DFT results

We ran r2SCAN+SOC on the Mo2Nb6Ta(100) surface (C2/m, no. 12) (19.5 Å thick layer) (remark: doubtful: it includes the strain energy of another functional's geometry) and found that its surface energy is 2.94 J/m².
When the Sn3Ru2Ti3(10-10) surface (P-62m, no. 189) (6.3 Å thick layer) is calculated with DFT-r2SCAN, the surface energy is 1.77 J/m².
When the (10-10) surface of Sc4RuZnGa2 (R-3m) (5.3 Å film) is calculated with r2SCAN+SOC (remark: doubtful: it includes the strain energy of another functional's geometry), the surface energy is 1.62 J/m².
We ran DFT-HSE06 on the (100) surface of BaZnIn3 (I4mm) (9.4 Å film) (remark: doubtful: it includes the strain energy of another functional's geometry) and found that its surface energy is 0.68 J/m².
When the Pt2Nb(110) surface (I4/mmm, no. 139) (7.2 Å thick layer) is calculated with HISS (remark: doubtful: it includes the strain energy of another functional's geometry), the surface energy is 2.01 J/m².
When the Ni3Ta2Ge(10-10) surface (P63/mmc, no. 194) (12.6 Å thick layer) is calculated with DFT-PBEsol, the surface energy is 2.84 J/m².
We ran SevenNet-l3i5 (machine-learned potential) on the (110) surface of ErPd2Sn (Fm-3m) (7.1 Å film) and found that its surface energy is 0.81 J/m².
When the Al2CuAu7(100) surface (I4/mmm, no. 139) (6.2 Å thick layer) is calculated with DFT-r2SCAN, the surface energy is 1.02 J/m².
We ran r2SCAN+SOC on the Pd3Ca2Sb(10-10) surface (P63/mmc, no. 194) (4.8 Å thick layer) (remark: doubtful: it includes the strain energy of another functional's geometry) and found that its surface energy is 1.06 J/m².
We ran r2SCAN+SOC on the IrTa(001) surface (Pmma, no. 51) (4.8 Å thick layer) (remark: doubtful: it includes the strain energy of another functional's geometry) and found that its surface energy is 2.21 J/m².
When the (11-20) surface of CoNi4Cu3 (P3m1) (6.2 Å film) is calculated with DFT-r2SCAN (remark: doubtful: it includes the strain energy of another functional's geometry), the surface energy is 2.20 J/m².
We ran DFT-PBEsol on the (100) surface of SrPdMnGe2 (I-4m2) (4.3 Å film) and found that its surface energy is 1.19 J/m².
We ran r2SCAN+D3(BJ) on the Ti2HfO(100) surface (Cmmm, no. 65) (9.2 Å thick layer) and found that its surface energy is 2.38 J/m².
We ran DFT (LDA) on the L21 AlCu2Ti(110) surface (8.4 Å thick layer) (remark: doubtful: it includes the strain energy of another functional's geometry) and found that its surface energy is 2.10 J/m².
We ran DFT-HSE06 on the Hf6CN2(11-20) surface (P-31m, no. 162) (5.6 Å thick layer) (remark: doubtful: it includes the strain energy of another functional's geometry) and found that its surface energy is 2.65 J/m².
We ran HSEsol+SOC on the (010) surface of Zr3Pt3ZnAl2 (Amm2) (6.1 Å film) (remark: doubtful: it includes the strain energy of another functional's geometry) and found that its surface energy is 2.39 J/m².
We ran BLYP on the (100) surface of Ag3PTe4 (Pmn21) (8.7 Å film) (remark: doubtful: it includes the strain energy of another functional's geometry) and found that its surface energy is 0.03 J/m².
When the RhMgSi2(010) surface (Cmcm, no. 63) (17.9 Å thick layer) is calculated with DFT-PBEsol, the surface energy is 1.28 J/m².
We ran DFT-HSE06 on the AlYCO(11-20) surface (P63mc, no. 186) (6.9 Å thick layer) and found that its surface energy is 1.68 J/m².
We ran DFT-HSE06 on the Zr2N2O(010) surface (C2/m, no. 12) (4.3 Å thick layer) and found that its surface energy is 1.16 J/m².
We ran DFT-PBEsol on the (110) surface of Cs5H4Br (C2/m) (13.0 Å film) and found that its surface energy is 0.21 J/m².
We ran MACE-MPA-0 (machine-learned potential) on the TiWO4(001) surface (P21, no. 4) (5.1 Å thick layer) (remark: doubtful) and found that its surface energy is 1.44 J/m².
We ran DFT-PBEsol on the Ag2PtY(100) surface (I4/mmm, no. 139) (8.0 Å thick layer) and found that its surface energy is 1.57 J/m².
When the (100) surface of YCo2Ge2 (I4/mmm) (3.9 Å film) is calculated with DFT-HSE06 (remark: doubtful: it includes the strain energy of another functional's geometry), the surface energy is 1.90 J/m².
We ran r2SCAN+D3(BJ)-ATM on the (11-20) surface of Zr3VIn2C2 (P3m1) (4.9 Å film) (remark: doubtful: it includes the strain energy of another functional's geometry) and found that its surface energy is 2.12 J/m².
We ran WC on the Ni4Ti(110) surface (I4/m, no. 87) (4.0 Å thick layer) (remark: doubtful: it includes the strain energy of another functional's geometry) and found that its surface energy is 3.05 J/m².
When the RhLaP(110) surface (I41md, no. 109) (5.8 Å thick layer) is calculated with r2SCAN+SOC, the surface energy is 1.18 J/m².
When the (100) surface of LaPtGe3 (P2/m) (17.0 Å film) is calculated with PET-MAD-S 1.6 (machine-learned potential), the surface energy is 1.04 J/m².
When the HgFr2F2Cl2(001) surface (I4/mmm, no. 139) (8.0 Å thick layer) is calculated with optPBE-vdW (remark: doubtful: it includes the strain energy of another functional's geometry), the surface energy is 0.14 J/m².
We ran DFT-HSE06 on the ordered ZnS0.6Se0.4(010) surface (Imm2, no. 44) (9.7 Å thick layer) (remark: doubtful: it includes the strain energy of another functional's geometry) and found that its surface energy is 0.48 J/m².
When the Rh2CeB2C(100) surface (I4/mmm, no. 139) (7.6 Å thick layer) is calculated with PET-OMat-S (machine-learned potential), the surface energy is 1.77 J/m².
When the CuAu2Ta(110) surface (P4mm, no. 99) (4.1 Å thick layer) is calculated with PET-OMAD-S (machine-learned potential), the surface energy is 1.71 J/m².